Calculated properties

compound & symmetry & case & theory & remark & result \\
\hline
BaMg₂H₆ & P4/mmm, tetragonal & - & EV93 & - & mean electronic dielectric constant ε∞ 3.436; n_avg (long-wavelength limit, mean over directions) 1.854; extraordinary minus ordinary refractive index -0.120 \\
PbCd₂Te₃ & Imm2, orthorhombic & - & PBEsol & - & E_form -0.27 eV atom⁻¹ \\
Sn₂In₂STe₄ & P-3m1, trigonal & - & LAK & doubtful: it includes the strain energy of another functional's geometry & E_form -0.26 eV atom⁻¹ \\
Sc₃CuGa₅ & P-62m, hexagonal & - & HSE06 & - & cell volume per atom 17.2 Å3/atom \\
Rb₂LiBi & Cmcm, orthorhombic & +2% biaxial strain in the (001) plane, other dimensions held & HSE06 & without LO-TO splitting & ω_max(Γ) 395 cm^-1 \\
RbNaMgO2 & C2/c & -1.5% biaxial strain in the (001) plane & B3LYP & - & cell volume per atom 16.0 Å3/atom \\
Pb₃Hg₅S₆Se₂ & P3m1, trigonal & on the lattice of Cd3Hg5S6Se2 & r2SCAN+rVV10+SOC & - & D(E) averaged from about 0.4 eV below to about 0.4 eV above EF 0.116 states/eV per atom \\
Sc₂Ti₂O₇ & C2/m, monoclinic & - & r2SCAN & - & highest Γ-point phonon frequency of the simulation cell 886.1 cm^-1 \\
Au₃Si & Pmmm, orthorhombic & - & LDA & - & D(E) averaged from about 0.2 eV below to about 0.2 eV above EF 0.293 states/eV per atom; avg. Fermi velocity vF 9.613 10⁵ m/s; ħω_p (directional average) 7.166 eV; ρ0λ averaged over transport directions 10.30 10⁻¹⁶ Ω m² \\
ThCr2Si2-type LaCo2Si2 & I4/mmm & - & HSE06 & - & D(E) averaged from about 0.2 eV below to about 0.2 eV above EF 0.268 states/eV per atom \\
RuCu₂Al & Pmmm, orthorhombic & - & PET-OMAD-S (machine-learned potential) & without LO-TO splitting & ω_max(Γ) 364 cm^-1 \\
Tl3OCl & C2/m & - & r2SCAN+rVV10 & - & E_form -0.82 eV atom⁻¹ \\
Pb₅Ge₄Si₃ & P3m1, trigonal & on the lattice of Sn5Ge4Si3 & HSE06 & - & calculated Eg 0.00 eV \\
Ga₂AlNP₂ & I-4m2, tetragonal & -2.4% biaxial strain in the (001) plane & r2SCAN & - & cell volume per atom 16.6 Å3/atom \\
TlInCl₃ & R3, rhombohedral & - & LDA & doubtful: it includes the strain energy of another functional's geometry & E_form -1.10 eV atom⁻¹ \\
Cu₃Sn₄ & C2/m, monoclinic & - & HSE06 & without LO-TO splitting & ω_max(Γ) 182 cm^-1 \\